Computed values

Q: What does diffusion Monte Carlo on cohesion (with LDA's fixed nodes, against r2SCAN) give for strontianite (SrCO3) (No. 62)?
A: The cohesive energy correction ΔE_coh from diffusion quantum Monte Carlo is -0.02 eV/atom.

Q: What does r2SCAN meta-GGA give for SrLiAs (No. 62)?
A: The theoretical density is 4.04 g/cc, the decomposition energy (negative if stable) is -62 meV per atom and the cohesive energy (E_coh) is 3.29 eV/atom.

Q: What does r2SCAN meta-GGA give for Pd5TlSe (P4/mmm)?
A: The magnetic moment per atom is 0.00 μB per atom.

Q: What does r2SCAN+U give for MnCa4O5 (No. 87)?
A: The Debye-averaged speed of sound is 5.10 km/s, the highest acoustic velocity v_max over all propagation directions is 7.91 km/s, the minimum sound velocity over all directions is 4.47 km/s, the polycrystalline acoustic impedance is 29.1 MRayl and the Cahill minimum thermal conductivity κ_min at 300 K is 1.31 W/m·K.